DFT results

## Sr2SnBi2 [Immm], (011) surface
r2SCAN results
work function: 3.66 eV

## Ta3GaC [Cmcm], (130) surface
r2SCAN results
work function: 4.53 eV

## WNi3 [Pmmn], (001) surface, no spin
PBEsol results
work function: 4.97 eV

## ScRh3B [Pm-3m], (210) surface
r2SCAN+rVV10 results
work function: 4.20 eV